Simulation summary

NbVMo₂F₁₂ (#139)
functional: PET-OMat-S (machine-learned potential)
remark: not the ground state
max. Γ phonon freq. (computed cell): 630.3 cm-1

K2LiHgF6 (Fm-3m)
functional: PBEsol
max. Γ phonon freq. (computed cell): 459.3 cm-1
Poisson's ratio ν_H in the Hill approximation: 0.360
v_L (polycrystal): 3.746 km s⁻¹

Ba4CuAgAu8Sb6 (I-42m)
functional: MACE-MPA-0 (machine-learned potential)
max. Γ phonon freq. (computed cell): 146.1 cm-1
enthalpy of mixing ΔH_mix from the P4̄m2 end members Ba₂AgAu₄Sb₃ and Ba₂CuAu₄Sb₃: -2.872 meV atom⁻¹

Zr₄CoIrPt₂Cu₄Al₄ (#121)
functional: SevenNet-0 (machine-learned potential)
max. Γ phonon freq. (computed cell): 280.2 cm-1
enthalpy of mixing ΔH_mix from the P4̄m2 end members Zr₂IrPtCu₂Al₂ and Zr₂CoPtCu₂Al₂: -3.609 meV atom⁻¹

Zn₂PCl (#122)
functional: SevenNet-0 (machine-learned potential)
max. Γ phonon freq. (computed cell): 334.4 cm-1

LaAlS3 (R-3c)
functional: PET-MAD-S 1.6 (machine-learned potential)
max. Γ phonon freq. (computed cell): 395.7 cm-1

Mg₃Pb₃Cu₄In₄ (#12)
functional: PET-OMat-S (machine-learned potential)
max. Γ phonon freq. (computed cell): 224.3 cm-1
enthalpy of mixing ΔH_mix from the Cmmm end members Mg₃Cu₂In₂ and Pb₃Cu₂In₂: 5.490 meV atom⁻¹

BaSnO2 (Pmmn)
functional: MACE-MPA-0 (machine-learned potential)
max. Γ phonon freq. (computed cell): 621.4 cm-1

V₂Fe₅Pt (#21)
functional: MACE-MPA-0 (machine-learned potential)
max. Γ phonon freq. (computed cell): 238.8 cm-1

Co₃IrAl₂Ga₂ (#47)
functional: HSE06
remark: doubtful
max. Γ phonon freq. (computed cell): 336.4 cm-1

CaMg₂AsP (#65)
functional: GAM
max. Γ phonon freq. (computed cell): 346.3 cm-1

BaSr₂Lu₂O₅Te (#107)
functional: MACE-MPA-0 (machine-learned potential)
max. Γ phonon freq. (computed cell): 691.8 cm-1
enthalpy of mixing ΔH_mix from the P4/mmm end members Sr₃Lu₂O₅Te and Ba₃Lu₂O₅Te: -3.141 meV atom⁻¹